Crystal, Symmetry, Case, Functional, Result
monoclinic HgBiOSe, "C2, monoclinic", on the lattice of HgBiOS, DFT (PBEsol), "lowest optical-branch frequency at the BZ center (negative for an imaginary mode) 25.36 cm^-1; orientationally averaged electronic relative permittivity ε_r,∞ 12.80; n_avg (long-wavelength limit, mean over directions) 3.578"
hexagonal chromium dinitride, "P-6m2, hexagonal", -, WC, lowest optical-branch frequency at the BZ center (negative for an imaginary mode) 631.7 cm^-1
YPt3P, P4mm, -2% biaxial strain in the (001) plane, PET-MAD-S 1.6 (machine-learned potential), lowest optical-branch frequency at the BZ center (negative for an imaginary mode) 76.96 cm^-1
2Ha-tantalum diselenide, -, +0.8% uniaxial strain along [1-100], r²SCAN+D3(BJ), lowest optical-branch frequency at the BZ center (negative for an imaginary mode) 17.22 cm^-1
orthorhombic rubidium gold iodide (Rb4AuI3), "Cmmm, orthorhombic", -, r²SCAN+D4, "lowest optical-branch frequency at the BZ center (negative for an imaginary mode) 22.27 cm^-1; orientationally averaged electronic relative permittivity ε_r,∞ 2.863; n_avg (long-wavelength limit, mean over directions) 1.692"
orthorhombic GeZr3C3Sn, "Pmm2, orthorhombic", -, rVV10, lowest optical-branch frequency at the BZ center (negative for an imaginary mode) 37.11 cm^-1
rhombohedral yttrium aluminum carbide (Y2AlC), "R-3m, rhombohedral", -, DFT (PBEsol), lowest optical-branch frequency at the BZ center (negative for an imaginary mode) 131.3 cm^-1
Sr2Lu2Cu2Se3S3, Cm, +3% uniaxial strain along [010], r2SCAN meta-GGA, "lowest optical-branch frequency at the BZ center (negative for an imaginary mode) 52.11 cm^-1; orientationally averaged electronic relative permittivity ε_r,∞ 6.364; n_avg (long-wavelength limit, mean over directions) 2.523"